Ni-Ir compound NiIr (P-6m2)
functional: r2SCAN meta-GGA
wavelength (dip in reflectance): 660 nm
reflectance (dip in reflectance): 66 %

Ba6Pd2HBr3 (C2/m)
functional: r²SCAN+rVV10
wavelength (dip in reflectance): 420 nm
reflectance (dip in reflectance): 12 %

Ca-Cu-Bi compound CaCuBi2 (P4/nmm)
functional: r²SCAN+rVV10
wavelength (dip in reflectance): 520 nm
reflectance (dip in reflectance): 28 %

Ti-Cu-Au-Ga compound TiCuAuGa (F-43m)
functional: r2SCAN meta-GGA
wavelength (dip in reflectance): 430 nm
reflectance (dip in reflectance): 38 %

ordered La3IrSe0.5S1.5 (C2/m)
functional: r²SCAN+rVV10
wavelength (dip in reflectance): 670 nm
reflectance (dip in reflectance): 19 %

La-Pd-Zn compound La6PdZn5 (Cmmm)
functional: r2SCAN meta-GGA
wavelength (dip in reflectance): 650 nm
reflectance (dip in reflectance): 57 %

Hf-Zr-Ni-Ir compound HfZrNiIr (F-43m)
functional: r2SCAN meta-GGA
wavelength (dip in reflectance): 500 nm
reflectance (dip in reflectance): 36 %

nickel zinc germanide NiZnGe (P4/nmm)
functional: r2SCAN meta-GGA
wavelength (dip in reflectance): 420 nm
reflectance (dip in reflectance): 39 %

Ba-Sr-Pt compound BaSrPt (C2/m)
functional: r²SCAN+rVV10
wavelength (dip in reflectance): 450 nm
reflectance (dip in reflectance): 23 %

Cu-Zn-Ga compound Cu2Zn3Ga (C2/m)
functional: r2SCAN meta-GGA
wavelength (dip in reflectance): 670 nm
reflectance (dip in reflectance): 62 %

Ca-Zn-Al compound Ca3Zn2Al4 (C2/m)
functional: r2SCAN meta-GGA
wavelength (dip in reflectance): 400 nm
reflectance (dip in reflectance): 51 %

Mg-Ni-Au-Zn compound Mg2Ni2AuZn5 (P4/mbm)
functional: r2SCAN meta-GGA
wavelength (dip in reflectance): 520 nm
reflectance (dip in reflectance): 59 %

Sc2ZnGa3 (P3m1)
functional: r2SCAN meta-GGA
wavelength (dip in reflectance): 420 nm
reflectance (dip in reflectance): 49 %

Nb-Ni-Rh compound Nb2NiRh2 (C2/m)
functional: r2SCAN meta-GGA
wavelength (dip in reflectance): 430 nm
reflectance (dip in reflectance): 58 %

Zr-Rh-Ir-Zn compound Zr3Rh2IrZn3 (P-62m)
functional: r2SCAN meta-GGA
wavelength (dip in reflectance): 630 nm
reflectance (dip in reflectance): 46 %

Y3Rh4 (R-3)
functional: r2SCAN meta-GGA
wavelength (dip in reflectance): 460 nm
reflectance (dip in reflectance): 43 %

strontium copper zinc germanide SrCuZnGe2 (I-4m2)
functional: r2SCAN meta-GGA
wavelength (dip in reflectance): 690 nm
reflectance (dip in reflectance): 42 %

Sc3Ni2Al (P4/mmm)
functional: r2SCAN meta-GGA
wavelength (dip in reflectance): 480 nm
reflectance (dip in reflectance): 42 %

La2AsO2 (I4/mmm)
functional: r2SCAN meta-GGA
wavelength (dip in reflectance): 590 nm
reflectance (dip in reflectance): 7 %

Y-Sc-Zn-Sn compound YScZn2Sn2 (P6_3/mmc)
functional: r2SCAN meta-GGA
wavelength (dip in reflectance): 390 nm
reflectance (dip in reflectance): 48 %

Y2CuN (Cmcm)
functional: r2SCAN meta-GGA
wavelength (dip in reflectance): 580 nm
reflectance (dip in reflectance): 35 %

Fe-Rh compound Fe5Rh3 (Cmmm)
functional: r2SCAN meta-GGA
wavelength (dip in reflectance): 560 nm
reflectance (dip in reflectance): 54 %

V4GaC2As (P-6m2)
functional: r2SCAN meta-GGA
wavelength (dip in reflectance): 650 nm
reflectance (dip in reflectance): 52 %

CaGaN (P4/nmm)
functional: r2SCAN meta-GGA
wavelength (dip in reflectance): 410 nm
reflectance (dip in reflectance): 22 %

copper nickel sulfide CuNi4S8 (F-43m)
functional: r2SCAN meta-GGA
wavelength (dip in reflectance): 490 nm
reflectance (dip in reflectance): 43 %

strontium calcium gold nitride SrCa2AuN (P4/mmm)
functional: r2SCAN meta-GGA
wavelength (dip in reflectance): 560 nm
reflectance (dip in reflectance): 13 %

manganese rhodium germanide MnRhGe (P-62m)
functional: r2SCAN meta-GGA
wavelength (dip in reflectance): 520 nm
reflectance (dip in reflectance): 47 %

TaAlB (Cmcm)
functional: r2SCAN meta-GGA
wavelength (dip in reflectance): 720 nm
reflectance (dip in reflectance): 37 %

barium strontium silicide Ba2SrSi6 (P6/mmm)
functional: r2SCAN meta-GGA
wavelength (dip in reflectance): 500 nm
reflectance (dip in reflectance): 19 %

Mo-Cr-Al compound MoCr4Al (F-43m)
functional: r2SCAN meta-GGA
wavelength (dip in reflectance): 610 nm
reflectance (dip in reflectance): 61 %

Y-Pd-Pt compound YPdPt (Cmcm)
functional: r2SCAN meta-GGA
wavelength (dip in reflectance): 560 nm
reflectance (dip in reflectance): 46 %

Y-Ru-Pt compound Y6Ru5Pt (Immm)
functional: r2SCAN meta-GGA
wavelength (dip in reflectance): 410 nm
reflectance (dip in reflectance): 36 %